{"compound": "Mg2Au2Ag", "space_group": "#127", "system": "neutral magnesium-on-silver antisite, 30-atom supercell, referenced to the pure elements", "method": "HSE", "remark": "doubtful: it includes the strain energy of another functional's geometry", "E_form [eV]": -0.64}
{"compound": "Ti5WRu4", "space_group": "#123", "system": "neutral titanium vacancy (site 1 of 3), 40-atom supercell, referenced to the pure elements", "method": "r²SCAN", "E_form [eV]": 4.56}
{"compound": "Ga7P2As2Sb3", "space_group": "#8", "system": "neutral antimony vacancy (site 1 of 3), 42-atom supercell, referenced to the pure elements", "method": "GGA-PBEsol", "remark": "doubtful", "E_form [eV]": 1.73}
{"compound": "MoIr7", "space_group": "Fm-3m", "system": "neutral Mo-on-Ir antisite (next to 12 Ir), 32-atom cell, Ir-rich", "method": "optB88-vdW", "remark": "doubtful: it includes the strain energy of another functional's geometry", "E_form [eV]": -0.02}
{"compound": "BaNi4Au8", "space_group": "#139", "system": "neutral boron interstitial, 26-atom supercell, referenced to the pure elements", "method": "r2SCAN+rVV10", "E_form [eV]": 0.87}
{"compound": "ordered In0.75Al0.25N", "space_group": "#31", "system": "neutral indium-on-aluminum antisite, 32-atom supercell, referenced to the pure elements", "method": "r2SCAN+D3(BJ)-ATM", "E_form [eV]": 2.59}
{"compound": "Au2Cu3InSn6", "space_group": "P-3m1", "system": "neutral Cu-on-Sn antisite (site 1 of 3), 36-atom cell, from the pure elements", "method": "r²SCAN", "E_form [eV]": 0.19}
{"compound": "NbTi3Si3Ge", "space_group": "#6", "system": "neutral silicon vacancy (site 2 of 3), 32-atom supercell, referenced to the pure elements", "method": "PET-OMat-S (machine-learned potential)", "E_form [eV]": 2.05}